Crystal  Space group  Case  Method  Remark  Result
anti-CdI2-type Ti2O  P-3m1  dilute Fe solute  DFT-r2SCAN  it replaces Ti  heat of solution at saturation 1.83 eV; change of volume -1.2 Å³ per solute atom; solute moment 3.1 μB
δ-AuSn  P63/mmc  dilute Ge solute  DFT-r2SCAN  it replaces Sn  heat of solution at saturation 0.34 eV; change of volume -6.2 Å³ per solute atom
ScPdGe  P$\bar{6}$2m, #189  dilute Cu impurity  DFT-r2SCAN  it replaces Pd  heat of solution at saturation 0.07 eV; change of volume -2.6 Å³ per solute atom
Zr4CuP  P4/mcc  dilute Mn solute  DFT-r2SCAN  it replaces P  heat of solution at saturation -0.40 eV; change of volume 6.1 Å³ per solute atom; solute moment 2.8 μB
Co$_2$Al$_9$  P2$_1$/c, #14  dilute Cu impurity  DFT-r2SCAN  it replaces Co  heat of solution at saturation 0.28 eV; change of volume 3.2 Å³ per solute atom
hexagonal WC  -  dilute Cu impurity  DFT-r2SCAN  it replaces W  heat of solution at saturation 4.23 eV; change of volume -0.9 Å³ per solute atom
alpha-Ta$_5$Si$_3$  I4/mcm, #140  dilute B on the Si site  DFT-r2SCAN  -  heat of solution at saturation 0.15 eV; change of volume -7.2 Å³ per solute atom
ScMn$_6$Sn$_6$  P6/mmm, #191  dilute Cr impurity  DFT-r2SCAN  it replaces Mn  heat of solution at saturation 0.26 eV; change of volume 2.3 Å³ per solute atom; solute moment 3.1 μB